1. ZrAuCl$_{6}$ (P-1), biaxially strained by -3% in the (010) plane, cell otherwise fixed: r2SCAN+D3(BJ) mean distance to the nearest neighbour 2.406 Å, shortest distance from Au to its first shell of neighbours 2.409 Å, longest distance from Au to its first shell of neighbours 2.420 Å
2. TiAs$_{2}$O$_{6}$F$_{2}$ (P-3), cell parameters taken from TiP$_{2}$O$_{6}$F$_{2}$: HSE06+D3 mean distance to the nearest neighbour 1.689 Å, mean distance from the As site to its 4 nearest neighbours 1.667 Å
3. Ba$_{2}$HfO$_{4}$ (I4/mmm), cell parameters taken from Ba$_{2}$GeO$_{4}$: r2SCAN mean distance to the nearest neighbour 2.163 Å, mean distance from the Hf site to its 6 nearest neighbours 2.024 Å
4. Hg4S3Se (R3m), on the lattice of Cd4S3Se: r2SCAN mean distance to the nearest neighbour 2.556 Å, mean distance from the Hg site to its 4 nearest neighbours 2.574 Å
5. tungstenite (tungsten disulfide) (P6$_{3}$/mmc), +2% uniaxial deformation along [1-100], cell otherwise fixed: r2SCAN+D3(BJ) mean distance to the nearest neighbour 2.408 Å, shortest distance from S to its first shell of neighbours 2.408 Å, longest distance from S to its first shell of neighbours 2.422 Å
6. rhombohedral alite (tricalcium silicate), +1% uniaxial deformation along [0001], cell otherwise fixed: r2SCAN mean distance to the nearest neighbour 1.956 Å, shortest distance from Si to its first shell of neighbours 1.623 Å, longest distance from Si to its first shell of neighbours 1.660 Å
7. ZrTe$_{2}$S (P2$_{1}$/m), cell parameters taken from TiTe$_{2}$S: r2SCAN+D3(BJ) mean distance to the nearest neighbour 2.702 Å, mean distance from the Zr site to its 2 nearest neighbours 2.556 Å
8. Hf$_{2}$TiPt$_{9}$ (P-3m1), biaxially strained by -2.25% in the (0001) plane, cell otherwise fixed: r2SCAN mean distance to the nearest neighbour 2.742 Å, shortest distance from Hf to its first shell of neighbours 2.752 Å, longest distance from Hf to its first shell of neighbours 2.805 Å
9. Cu$_{2}$InGaS$_{4}$ (I-4), cell parameters taken from Cu$_{2}$InGaSe$_{4}$: r2SCAN mean distance to the nearest neighbour 2.222 Å, mean distance from the S site to its 3 nearest neighbours 2.352 Å
10. Ba$_{2}$AlNbO$_{6}$ (barium aluminum niobate) (Fm-3m), +2.4% uniaxial deformation along [111], cell otherwise fixed: r2SCAN mean distance to the nearest neighbour 2.163 Å, shortest distance from Al to its first shell of neighbours 1.996 Å, longest distance from Al to its first shell of neighbours 1.996 Å
11. kesterite Ag2ZnGeS4 (I-4), on the lattice of Ag2ZnSiS4: r2SCAN mean distance to the nearest neighbour 2.306 Å, mean distance from the Ge site to its 4 nearest neighbours 2.218 Å
12. In$_{5}$AlP$_{4}$As$_{2}$ (P3m1), biaxially strained by +2.4% in the (0001) plane, cell otherwise fixed: HSE06 mean distance to the nearest neighbour 2.558 Å, shortest distance from As to its first shell of neighbours 2.573 Å, longest distance from As to its first shell of neighbours 2.679 Å
13. Mg2SnHg3Se3Te3 (Cm), on the lattice of Mg2ZnHg3Se3Te3: HSE06 mean distance to the nearest neighbour 2.643 Å, mean distance from the Sn site to its 4 nearest neighbours 2.913 Å
14. PdInSb (Fmmm), cell parameters taken from AgInSb: PBEsol mean distance to the nearest neighbour 2.913 Å, mean distance from the Pd site to its 10 nearest neighbours 2.936 Å
15. Zn$_{2}$SnS$_{4}$ (I-4), cell parameters taken from Zn$_{2}$SnSe$_{4}$: r2SCAN mean distance to the nearest neighbour 2.406 Å, mean distance from the S site to its 3 nearest neighbours 2.423 Å
16. TiLi2 (P6/mmm), on the lattice of TiAg2: r2SCAN mean distance to the nearest neighbour 2.694 Å, mean distance from the Li site to its 11 nearest neighbours 2.867 Å